KTiZrSnO6 (space group Cm)
functional: GGA-PBEsol
calculated density: 3.292 g/cm^3
⟨dNN⟩: 1.994 Å
unit cell dimension a: 9.298 Å
b lattice parameter: 5.762 Å
c: 7.416 Å
lattice angle β of the conventional cell: 93.97 degrees

Mg2SO (space group P4/mmm), (110) surface plane, 14.6 Å slab
functional: GGA-PBE
E_surf: -0.07 J m-2

Bi2Sb4Te9, sheet
functional: PET-OMAD-S (machine-learned potential)
E_f: -0.13 eV/atom

Ag4TiS4 (space group I-42m), (100) surface plane, 8.8 Å slab
functional: GGA-PBEsol
E_surf: 0.61 J m-2